Within r2SCANh, ZnGe<sub>5</sub>As<sub>2</sub> (P-4m2) is found to have a V/N of 22.6 Å^3/atom.

Pd<sub>2</sub>Au<sub>2</sub>H (I4/mmm) was studied in r²SCAN, where its V/N equals 13.4 Å^3/atom.

Cd<sub>2</sub>ZnInGaAs<sub>2</sub>Se<sub>2</sub>S (Cm) was studied in r²SCAN, where its V/N equals 25.5 Å^3/atom.

PbLuBi<sub>3</sub>Si<sub>3</sub>O<sub>13</sub> (P6<sub>3</sub>) was studied in r²SCAN, where its V/N equals 13.6 Å^3/atom.

Within GGA-PBEsol, CuTe<sub>2</sub> (Imm2) is found to have a V/N of 28.9 Å^3/atom.

CuBeF4 (C2/c) was studied in r2SCAN+U, where its V/N equals 11.1 Å^3/atom.

Within GGA-PBEsol, Na2BaCaBi3 (P213) is found to have a V/N of 34.3 Å^3/atom.

CuTa<sub>4</sub>Se<sub>8</sub> (F-43m) was studied in r2SCAN+rVV10, where its V/N equals 21.2 Å^3/atom.

TaW2Si6 (C222) was studied in r²SCAN, where its V/N equals 13.7 Å^3/atom.

Within r²SCAN, CaYTe<sub>2</sub> (P4/mmm) is found to have a V/N of 30.4 Å^3/atom.

Ag<sub>2</sub>ZnSnS<sub>4</sub> (C222<sub>1</sub>) was studied in r²SCAN, where its V/N equals 24.1 Å^3/atom.

Within r²SCAN, MgCdSn<sub>2</sub>P<sub>4</sub> (I-4) is found to have a V/N of 25.2 Å^3/atom.

Within r²SCAN, Hf2RhIr (Fm-3m) is found to have a V/N of 17.2 Å^3/atom.

Within r2SCAN+rVV10, ScSbTe (P4/nmm) is found to have a V/N of 25.2 Å^3/atom.

Within r²SCAN, Zr4SeS3 (P-6m2) is found to have a V/N of 18.4 Å^3/atom.

Within r²SCAN, CuIn<sub>2</sub>PSe<sub>2</sub> (I-4m2) is found to have a V/N of 25.0 Å^3/atom.